Simulation summary

* a-InGaZnO$_4$ (low density, 5.53 g/cc), In atom (neighbours O at 2.07, 2.10, 2.15, 2.16, 2.23 and 2.53 Å; nearest metal Ga at 2.96 Å; 4.64 Å from the defect) at an O vacancy (charge +1; the missing O was bonded to 2 In and 1 Ga; nearest metals In at 1.9 Å, In at 2.2 Å, Ga at 2.9 Å, Ga at 3.2 Å and Zn at 3.2 Å): r2SCAN (remark: a learned potential made the glass; this form is never the stable one in HSE06) s contribution to the local spin moment in the PAW sphere 0.002 electrons, l = 1 projected spin population in the atom's PAW augmentation sphere 0.001 electrons, d-orbital spin population in the atom's PAW sphere 0.001 electrons
* amorphous In-Ga-Zn oxide (In:Ga:Zn = 1:3:2), Zn atom (neighbours O at 1.90, 1.94, 2.00 and 2.03 Å; nearest metal Ga at 2.87 Å; 4.66 Å from the defect) at an O vacancy (charge +1; the missing O was bonded to 3 Ga; nearest metals Ga at 1.7 Å, Ga at 1.8 Å, Ga at 1.9 Å, Zn at 3.5 Å and Zn at 3.5 Å): HSE06 on r2SCAN geometries (remark: a learned potential made the glass; this form is never the stable one in HSE06) s contribution to the local spin moment in the PAW sphere 0.004 electrons, l = 1 projected spin population in the atom's PAW augmentation sphere 0.003 electrons, d-orbital spin population in the atom's PAW sphere 0.002 electrons
* amorphous Ga-Zn oxide (Ga:Zn = 1:5), Ga atom (neighbours O at 1.80, 1.83 and 1.84 Å; nearest metal Zn at 2.88 Å; 1.89 Å from the defect) at an O vacancy (charge +1; the missing O was bonded to 2 Ga and 1 Zn; nearest metals Ga at 1.6 Å, Ga at 1.9 Å, Zn at 2.2 Å, Zn at 3.0 Å and Zn at 3.4 Å): LAK on r2SCAN geometries (remark: a learned potential made the glass; the structure isn't a minimum in HSE06; this form is never the stable one in HSE06) s contribution to the local spin moment in the PAW sphere 0.013 electrons, l = 1 projected spin population in the atom's PAW augmentation sphere 0.035 electrons, d-orbital spin population in the atom's PAW sphere 0.013 electrons
* amorphous In-Ga-Zn oxide (In:Ga:Zn = 1:4:1), In atom (neighbours O at 2.07, 2.08, 2.12, 2.20 and 2.31 Å; nearest metal Zn at 2.89 Å; 4.87 Å from the defect) at an O vacancy (charge +1; the missing O was bonded to 1 In and 2 Ga; nearest metals Ga at 1.7 Å, In at 2.2 Å, Ga at 2.7 Å, In at 3.4 Å and Ga at 3.4 Å): HSE06 on r2SCAN geometries (remark: a learned potential made the glass; this form is never the stable one in HSE06) s contribution to the local spin moment in the PAW sphere 0.002 electrons, l = 1 projected spin population in the atom's PAW augmentation sphere 0.000 electrons, d-orbital spin population in the atom's PAW sphere 0.000 electrons